Simulation summary

DFT-r2SCAN gives the H-decorated O vacancy close to the interface of Si4O5N2 on Si(001) (distance from interface 1 into the amorphous Si4O5N2: 0.3 Å) (remark: one site in one model; the same calculation in HSE06 missed its lab check) a trap energy ET − EV for the +1/0 transition, referenced to the Si valence band of 0.50 eV.